DFT results

transition-state theory on r2SCAN+rVV10 run on α-cristobalite SiO2(101) surface with a single-silanol density of 4.9 nm⁻², reaction O-Co(C5H5)* + iPrOH → O-Co(OiPr)* + CpH (co-reactant's ligand exchange; following O-H* + CoCp2 → O-Co(C5H5)* + CpH; the grafted Co is bonded to one O and one OH of the surface), 1.63 nm² cell (remark: this method missed its lab check on barriers; a second program differs on some of this step's energies; the products lie above the transition state; the reference surface isn't in its lowest form; the reference surface relaxed to a lower form) finished: lg(k/s⁻¹), adsorbed state → TS, at 100 °C = -0.5, lg(k/s⁻¹), adsorbed state → TS, at 200 °C = 2.1, lg(k/s⁻¹), adsorbed state → TS, at 300 °C = 3.8, lg(k/s⁻¹), adsorbed state → TS, at 400 °C = 5.1